Task: estimate the PBEsol result for HfTaTi2Si4 in Pmmm, no. 47.
Answer: density of states within about 0.2 eV of the Fermi level 0.557 states/eV per atom

Task: estimate the PET-OMAD-S (machine-learned potential) result for YSc2AlN4 in I4/mmm, no. 139.
Answer: lowest optical phonon at the zone centre (negative if imaginary) -222.0 cm⁻¹

Task: estimate the PBE result for Mg2ZnSSe2 in I-4m2.
Answer: lowest optical phonon at the zone centre (negative if imaginary) 68.98 cm⁻¹

Task: estimate the PBEsol result for Dy2IrNi in Fm-3m, no. 225 (+1.5% uniaxial strain parallel to [001]).
Answer: largest spin moment on one atom 4.691 μB

Task: estimate the GFN1-xTB (tight binding) result for GeSi2 in C2/c, no. 15 (biaxial ε_∥ = -3.6%, (001) plane).
Answer: volume 22 Å³ per atom

Task: estimate the WC result for cubic BaTiO3.
Answer: calculated band gap 1.8 eV
When it is measured, the band gap is 3.41 eV (thermal gap from high-temperature equilibrium conductivity (above 600 C), conductivity minimum vs PO2).

Q: What does MACE-MPA-0 (machine-learned potential) give for TaWNi3Cu in R3m, no. 160?
A: The volume is 13 Å³ per atom.

Task: estimate the SevenNet-0 (machine-learned potential) result for ZrMoCN in R3m, no. 160.
Answer: bulk modulus 216 GPa

Task: estimate the LDA result for ordered SnPbS0.5Se1.5 in Pm, no. 6 (P = 2 GPa).
Answer: calculated smallest direct gap 0.621 eV

Task: estimate the HSE06 result for Na2Cu4S3 in C2/m (+1.2% biaxial strain in the (010) plane).
Answer: calculated band gap 0.7 eV

Task: estimate the PBE result for ordered PtSi0.75Ge0.25 in Pm, no. 6 (biaxial ε_∥ = -1.5%, (001) plane).
Answer: volume 16 Å³ per atom

Q: What does PET-OMat-S+D3(BJ) (machine-learned potential) give for ScTaCl8 in P2, no. 3 ((001) in-plane biaxial strain of +2%, no out-of-plane cell relaxation)?
A: The energy relative to the unstrained cell is 2.296 meV/atom and the mean in-plane stress, positive in tension is 0.655 GPa.